First-principles data

crystal, symmetry, case, method, remark, result
Cr2UO6, P-31m, -, r2SCAN + SOC, -, MAE/V -0.51 MJ/m³; magnetic anisotropy energy (MAE) -0.16 meV per magnetic atom
iron chromium sulfide (FeCr2S4), #12, -, r2SCAN meta-GGA, -, mean Bader effective charge Q_B of Fe 1.15 e; mean Bader effective charge Q_B of Cr 1.39 e; mean Bader effective charge Q_B of S -0.98 e
Gd3Os, #62, 189Os Mössbauer spectroscopy, r2SCAN meta-GGA, -, electric quadrupole interaction parameter eQV_zz for osmium 9.89 mm/s; osmium electric field gradient (V_zz) 13.9 ×10²¹ V/m²; osmium electric field gradient (EFG) asymmetry parameter 0.13
Nd7Pt3, #186, -, r2SCAN meta-GGA, -, platinum electric field gradient (V_zz) 25.9 ×10²¹ V/m²; platinum electric field gradient (EFG) asymmetry parameter 0.62
Ca3MgTe4, #65, -, r2SCAN+rVV10 and r2SCAN, -, polaron effective mass m_p* (holes) 0.76 m_e
CaZrAu2Ga2, #187, -, r2SCAN meta-GGA, -, gold electric field gradient (V_zz) 39.4 ×10²¹ V/m²; gold electric field gradient (EFG) asymmetry parameter 0.00; unsigned quadrupole coupling constant (QCC) of Au 522 MHz; highest zero-field quadrupole resonance frequency of the Au nuclei 261 MHz
FeRh4Zn3, #47, -, r2SCAN + SOC, -, orbital moment μ_L of Fe for spins parallel to the a axis 0.059 Bohr magnetons; m_orb(Fe) for M ∥ c 0.054 Bohr magnetons
aluminum nitride (AlN), #160, -, r2SCAN meta-GGA, signs depend on the cell's orientation, electronic contribution to the electro-optic coefficient r33 -0.33 pm/V; electronic contribution to the electro-optic coefficient r13 -0.04 pm/V; electronic contribution to the electro-optic coefficient r51 -0.04 pm/V
MgIr2In4, #166, -, r2SCAN meta-GGA, -, unsigned quadrupole coupling constant (QCC) of Ir 42.3 MHz; highest zero-field quadrupole resonance frequency of the Ir nuclei 21.2 MHz
Ba8InSn2, #12, 119Sn Mössbauer spectroscopy, r2SCAN meta-GGA, -, Sn isomer shift δ (vs. CaSnO3 or SnO2) 1.94 mm/s; QS(Sn) 0.35 mm/s; tin electric field gradient (V_zz) -3.96 ×10²¹ V/m²; tin electric field gradient (EFG) asymmetry parameter 0.60
CdGeAsP, I212121, "Gd on Cd's site, in the growth that favours it most", r2SCAN with HSE06 band edges, -, formation energy with the Fermi level at midgap 1.79 eV
monoclinic Ba2BiSbO6, -, "W substitutional on Sb, at the chemical potential limit most favorable to the defect", r2SCAN with HSE06 band edges, further charges may be stable, formation energy with the Fermi level at midgap 0.38 eV
La4CoIr, #65, -, r2SCAN meta-GGA, -, iridium electric field gradient (V_zz) -19.0 ×10²¹ V/m²; iridium electric field gradient (EFG) asymmetry parameter 0.44
HfCu8Au3, #160, -, r2SCAN meta-GGA, -, hafnium electric field gradient (V_zz) -4.29 ×10²¹ V/m²; unsigned quadrupole coupling constant (QCC) of Hf 350 MHz; highest zero-field quadrupole resonance frequency of the Hf nuclei 75.0 MHz
In4Sb2S9, #165, -, r2SCAN + SOC, "The undoped crystal's own electrons and holes change the coefficient by 10 μV/K or more up to 10¹⁸ per cm³ at 900 K, and the second set's often at heavier doping and lower temperature too. Those values hang on the gap, and on giving electrons and holes the same relaxation time. r2SCAN usually makes a gap too narrow. HSE06 gives these bands a gap of 1.43 eV", "intrinsic a-axis thermopower at 600 K -582 uV/K; intrinsic a-axis thermopower at 900 K -432 uV/K; c-axis Seebeck coefficient α_c (undoped, T = 900 K) -13 uV/K"
MgMn3Se4, #31, -, r2SCAN+rVV10, -, rms displacement u_rms of Se along [100] at T = 298 K 0.125 Å; √⟨u_b²⟩ of Se at 298 K 0.125 Å; √⟨u_c²⟩ of Se at 298 K 0.126 Å
Hf2VPt, #123, -, r2SCAN + SOC, -, MAE/V -4.36 MJ/m³; magnetic anisotropy energy (MAE) -2.0 meV per magnetic atom
CrCo3Ni, #2, -, r2SCAN + SOC, -, orbital moment per Cr atom for M ∥ [0.61 1 −0.13] -0.004 Bohr magnetons; orbital moment per Ni atom for M ∥ [0.61 1 −0.13] 0.034 Bohr magnetons; orbital moment per Cr atom for M ∥ [1 0.49 0.69] -0.004 Bohr magnetons; orbital moment per Ni atom for M ∥ [1 0.49 0.69] 0.032 Bohr magnetons
Y3Sc3IrTe2, #189, 193Ir Mössbauer spectroscopy, r2SCAN meta-GGA, -, QS(Ir) 2.66 mm/s; iridium electric field gradient (V_zz) 17.2 ×10²¹ V/m²; iridium electric field gradient (EFG) asymmetry parameter 0.00
amorphous SbS (atomic ratio Sb:S = 37:63), -, -, r2SCAN with HSE06's shift, -, computed Tauc optical gap 1.941 eV; real part of the refractive index at 1550 nm 2.664
Mg4TeSe3, R3m, -, r2SCAN + SOC, -, "conductivity-to-relaxation-time ratio (undoped, a direction, 900 K) 2e-05 ×10¹⁸ per Ω m s; σ_c/τ (undoped, 900 K) 1.4e-05 ×10¹⁸ per Ω m s"
HgGaSbTe, #160, -, r2SCAN+rVV10, -, "√⟨u_c²⟩ of Hg at 298 K 0.153 Å; root mean square atomic displacement (Hg, ⊥ c, 298 K) 0.204 Å; √⟨u_c²⟩ of Ga at 298 K 0.132 Å; root mean square atomic displacement (Ga, ⊥ c, 298 K) 0.124 Å; √⟨u_c²⟩ of Sb at 298 K 0.134 Å; root mean square atomic displacement (Sb, ⊥ c, 298 K) 0.114 Å"
CaY3, #187, -, r2SCAN meta-GGA, -, Ranganathan–Ostoja-Starzewski anisotropy index 0.34
germanium nitride (Ge3N4), #220, evaluated at temperature T = 300 K, r2SCAN meta-GGA, -, κ_L 83 W/(m K); polycrystalline lattice thermal conductivity (100 nm grain size) 31 W/(m K); thermal diffusivity due to phonons 34 mm²/s